DFT results

Calculations on V_O near the a-SiO2/a-InGaZnO4 interface (4.2 Å into the amorphous InGaZnO4 from interface 1, at a site bonded to 1 Ga + 2 In) with DFT-r2SCAN (remark: one site in one model; one charge is only metastable; the glass itself may hold the carrier; a nearby site is lower; a lower state of another sort isn't counted; not converged with the cell's size; a lower structure may be missing; the same calculation in HSE06 missed its lab check) yield a thermodynamic charge-state transition energy (+2/0) measured from the valence band top of amorphous InGaZnO4 of 1.65 eV.
Calculations on V_O with added H near the a-HfO2/a-InGaZnO4 interface (1.9 Å into the amorphous HfO2 from interface 1) with DFT-HSE06 (remark: one site in one model; one charge is only metastable; the passivant doesn't stay bonded at the defect; includes a wider rearrangement of the stack; this method missed its lab check) yield a thermodynamic charge-state transition energy (+3/+1) measured from the valence band top of amorphous InGaZnO4 of 4.00 eV.
Calculations on an O vacancy with extra H and F, near the a-Al2O3/a-InGaZnO4 interface (0.7 Å into the amorphous InGaZnO4 from interface 2) with HISS (remark: one site in one model; a metastable level in HSE06; the same calculation in HSE06 missed its lab check) yield a thermodynamic charge-state transition energy (+1/0) measured from the valence band top of amorphous InGaZnO4 of 1.69 eV.